Calculated properties

| Crystal | Symmetry | System | Method | V/N [Å³/atom] |
|---|---|---|---|---|
| W3MoO12 | I4mm | -1% uniaxial strain along [110] | LDA | 13.6 |
| CsRbNi2F8 | P4/nmm | - | PBE+U | 15.7 |